DFT results

Task: estimate the transition-state theory on optB88-vdW//r²SCAN+rVV10 result for the reaction O-H* + HfCl4 → O-HfCl3* + HCl at a full inhibitor layer of bis(dimethylamino)dimethylsilane (bound by SiMe2(NMe2)2 + H* → SiC4H12N* + C2H7N; 2.0 per nm²), less one molecule per cell, on amorphous MoO<sub>3</sub> slab with a surface OH density of 4.1 per nm², modeling the native oxide on molybdenum (1.46 nm² cell, gas at 10 Pa) (remark: not checked against measurements; one patch of a glass that a learned potential made; with estimated vibrations).
Answer: E<sub>a</sub> for desorption of the gaseous product (Arrhenius, 250 °C) 0.30 eV and decadic logarithm of the rate constant for release of the gaseous product from the surface in s⁻¹ at 250 °C 12.7

Task: estimate the optB88-vdW//r²SCAN+rVV10 result for MoO2Cl2 adsorbed on a full inhibitor layer of (dimethylamino)trimethylsilane (bound by SiMe3(NMe2) + H* → SiC3H9* + C2H7N; 2.3 per nm²), less one molecule per cell, on rutile SnO<sub>2</sub>(110) bearing 4.7 on-top (terminal) OH and 4.7 bridging OH per square nanometre (1.29 nm² cell) (remark: not checked against measurements; sensitive to the slab's thickness).
Answer: molecular E<sub>ads</sub>, negative for exothermic adsorption -0.84 eV

Q: What does r²SCAN+rVV10 give for the reaction O-H* + Hf(MeCp)2Me(OMe) → O-Hf(MeCp)2(OMe)* + CH4 (Hf(MeCp)2Me(OMe) = methoxo(methyl)bis(methylcyclopentadienyl)hafnium) on TiN(111) capped by 1 ML O in the next-layer N positions, with one in three O bearing H (1.62 nm² cell) (remark: not checked against measurements)?
A: The energy change of reaction from isolated reactants to adsorbed products is -2.04 eV, the ΔE, separated reactants → separated products is -1.80 eV and the byproduct desorption energy, E<sub>des</sub> is 0.24 eV.

Task: estimate the optB88-vdW//r²SCAN+rVV10 result for the reaction [C4H7O2]* + Hf(NMe2)4 → NMe2* + [C4H7O2]Hf(NMe2)3* (Hf(NMe2)4 = tetrakis(dimethylamido)hafnium) at a full inhibitor layer of butanoic acid (bound by nPrCOOH + OH* → C4H7O2* + H2O; 5.0 per nm²) on OH-terminated amorphous HfO<sub>2</sub> (6.7 OH nm⁻²) (1.19 nm² cell) (remark: not checked against measurements; from a constrained structure, not a true saddle; one patch of a glass that a learned potential made).
Answer: transition-state energy relative to the separated reactants 2.33 eV and activation barrier from the adsorbed state 3.30 eV

Q: What does rev-vdW-DF2//r²SCAN+rVV10 give for the reaction AlCl3 → AlCl2* + Cl* at a full inhibitor layer of aniline (bound by aniline → C6H6N* + ½ H2; 5.4 per nm²), less one molecule per cell, on Cu (111), bare (1.48 nm² cell) (remark: not checked against measurements; from a constrained structure, not a true saddle; the top may be a constrained point on the way into the layer)?
A: The transition-state energy relative to the separated reactants is -0.04 eV and the E<sub>TS</sub>(inhibited) − E<sub>TS</sub>(uninhibited), each at its best site is 0.99 eV.

Task: estimate the transition-state theory on r²SCAN+rVV10 result for the reaction C2F3O* + H2 → C2HF3O + H* at a full inhibitor layer of CF3COOH (bound by CF3COOH → C2OF3* + O* + ½ H2; 3.9 per nm²) on Mo (110), bare (1.54 nm² cell, gas at 10 Pa) (remark: this method missed its lab check on layers' densities and losses).
Answer: E<sub>a</sub> for desorption of the gaseous product (Arrhenius, 250 °C) 2.00 eV, log10 of the frequency factor for desorption of the gaseous product in s⁻¹ at 250 °C 18.9 and decadic logarithm of the rate constant for release of the gaseous product from the surface in s⁻¹ at 250 °C -0.3

Q: What does transition-state theory on r²SCAN+rVV10 give for the reaction MoCl5 → MoCl4* + Cl* at a full inhibitor layer of butanethiol (bound by BuSH → C4H9S* + H*; 4.4 per nm²), less one molecule per cell, on bare Pnma-NiSi(010) (b < a, c) (1.13 nm² cell, gas at 10 Pa) (remark: not checked against measurements; an unconfirmed saddle; the reference layer relaxed to a lower form; the slab has a lower form; with estimated vibrations)?
A: The activation energy of the reaction from the adsorbed state, from the local Arrhenius slope at 400 °C is 0.21 eV, the log10(A / s⁻¹) for the reaction from the adsorbed state at 400 °C is 13.2, the log10 k<sub>fwd</sub> (k<sub>fwd</sub> in s⁻¹, adsorbed reactant) at 400 °C is 11.6, the log k<sub>b</sub> (base 10, backward reaction, s⁻¹) at 400 °C is 12.5 and the log10 of the site-normalised forward rate (s⁻¹) at 400 °C, reverse step neglected is 4.1.

Task: estimate the HSE06-D3(BJ)//r²SCAN+rVV10 result for the reaction RuCp2 → Ru(C5H5)* + C5H5* (opening one of the surface's Si-O bonds; RuCp2 = bis(cyclopentadienyl)ruthenium) on dried a-SiO<sub>2</sub> substrate with strained Si exposed at the surface and free OH at 1.4 groups/nm² (1.45 nm² cell) (remark: not checked against measurements; one patch of a glass that a learned potential made; the slab has a lower form).
Answer: energy change of reaction from isolated reactants to adsorbed products -0.13 eV

Q: What does r²SCAN+rVV10 give for the reaction MoF6 → MoF5* + F* on Ru (10-10), bare (0.92 nm² cell) (remark: r2SCAN+rVV10's magnetism here may be an artefact)?
A: The transition-state Bader charge of the reacting Mo atom is 2.26 e and the transition-state Bader charge of the reacting F atom is -0.60 e.

Task: estimate the transition-state theory on r²SCAN+rVV10 result for the reaction Si-H* + MoCl5 → Si-Cl* + MoHCl4 at a full inhibitor layer of (dimethylamino)trimethylsilane (bound by SiMe3(NMe2) + H* → SiC3H9* + C2H7N; 3.4 per nm²) on silicon (100)-(2×1) surface in which every dimer carries one OH group and one hydrogen atom (OH always on the same side of the row) (1.18 nm² cell, gas at 10 Pa) (remark: not checked against measurements; from a constrained structure, not a true saddle; with estimated vibrations).
Answer: activation energy of the reaction from the adsorbed state, from the local Arrhenius slope at 400 °C 3.84 eV, log10(A / s⁻¹) for the reaction from the adsorbed state at 400 °C 12.5, log10 k<sub>fwd</sub> (k<sub>fwd</sub> in s⁻¹, adsorbed reactant) at 400 °C -16.2 and lg of the reactive collision probability at the surface at 400 °C -28.9

Task: estimate the transition-state theory on optB88-vdW//r²SCAN+rVV10 result for the reaction O-H* + MoO2Cl2 → O-MoO2Cl* + HCl at a full inhibitor layer of pinacolborane (bound by HBpin + H* → BC6H12O2* + H2; 2.7 per nm²) on amorphous Al2O3 with 7.2 OH per nm² (1.11 nm² cell, gas at 10 Pa) (remark: not checked against measurements; from a constrained structure, not a true saddle; one patch of a glass that a learned potential made; the slab has a lower form; with estimated vibrations).
Answer: log10 of the site-normalised net rate (s⁻¹) at 250 °C, parallel reactions not considered -4.5, log10 of the site-normalised net rate (s⁻¹) at 400 °C, parallel reactions not considered -3.7 and log10 of the site-normalised net rate (s⁻¹) at 550 °C, parallel reactions not considered -3.2

Q: What does transition-state theory on r²SCAN+rVV10 give for the reaction [C6H6N]* + Ru(tmm)(CO)3 → [C6H6N]Ru(tmm)(CO)2* + CO (Ru(tmm)(CO)3 = tricarbonyl(trimethylenemethane)ruthenium) at a full inhibitor layer of aniline (bound by aniline + OH* → C6H6N* + H2O; 4.3 per nm²) on amorphous InGaZnO4 with 6.9 OH per nm² (1.16 nm² cell, gas at 10 Pa) (remark: not checked against measurements; from a constrained structure, not a true saddle; one patch of a glass that a learned potential made; the final products' energy is unknown; the slab has a lower form; with estimated vibrations)?
A: The log10 of the site-normalised net rate (s⁻¹) at 150 °C, parallel reactions not considered is -42.1, the log10 of the site-normalised net rate (s⁻¹) at 250 °C, parallel reactions not considered is -34.2 and the log10 of the site-normalised net rate (s⁻¹) at 350 °C, parallel reactions not considered is -28.8.

Q: What does rev-vdW-DF2//r²SCAN+rVV10 give for tricarbonyl(cycloheptatriene)molybdenum adsorbed on a full inhibitor layer of ethanol (bound by EtOH → C2H5O* + ½ H2; 6.7 per nm²), less one molecule per cell, on W (110), bare (1.48 nm² cell) (remark: not checked against measurements; it binds more strongly between the inhibitors; the reference layer relaxed to a lower form)?
A: The molecular E<sub>ads</sub>, negative for exothermic adsorption is -0.33 eV.

Q: What does transition-state theory on HSE06-D3(BJ)//r²SCAN+rVV10 give for tricarbonyl(trimethylenemethane)ruthenium adsorbed on Cl- and NH-capped β-Si<sub>3</sub>N<sub>4</sub>(0001) (6.0 and 6.0 sites/nm², respectively) (1.50 nm² cell, gas at 10 Pa) (remark: not checked against measurements)?
A: The lg θ<sub>eq</sub> for molecular adsorption at 250 °C, with no reactions considered is -9.6.

Task: estimate the transition-state theory on optB88-vdW//r²SCAN+rVV10 result for the reaction MoCl5 → MoCl4* + Cl* at a full inhibitor layer of aniline (bound by aniline → C6H6N* + ½ H2; 3.0 per nm²), less one molecule per cell, on Rh (111), bare (0.99 nm² cell, gas at 10 Pa) (remark: not checked against measurements; its electronic state is in doubt; other bonds change too; r2SCAN+rVV10's magnetism here may be an artefact; the inhibitors move aside, over an unknown barrier; with estimated vibrations).
Answer: log10 k<sub>fwd</sub> (k<sub>fwd</sub> in s⁻¹, adsorbed reactant) at 400 °C 13.1

Q: What does transition-state theory on r²SCAN+rVV10 give for tetrakis(dimethylamido)hafnium adsorbed on a full inhibitor layer of butanethiol (bound by BuSH + OH* → C4H9S* + H2O; 5.8 per nm²) on hydroxylated hexagonal La2O3(0001), with 10.0 OH per nm² (1.20 nm² cell, gas at 10 Pa) (remark: not checked against measurements; the slab has a lower form; the surface has many forms, and lower ones may exist; with estimated vibrations)?
A: The lg θ<sub>eq</sub> for molecular adsorption at 250 °C, with no reactions considered is -10.0.